Simulation summary

wurtzite-type ZnO with sodium substituted on 25% and aluminum on 25% of the cation sites, stress-free, one quasi-random Zn24Na12Al12O48 cell by r2SCAN+rVV10 => mean Z*_⊥(O), perpendicular to c -1.89 e, average Born effective charge of O along the c axis -1.94 e
wurtzite-type ZnO with sodium substituted on 16.7% and indium on 16.7% of the cation sites, stress-free, one quasi-random Zn32Na8In8O48 cell by r2SCAN+rVV10 (remark: the gap is narrow, which makes responses unsure) => mean Z*_⊥(O), perpendicular to c -2.03 e, average Born effective charge of O along the c axis -2.09 e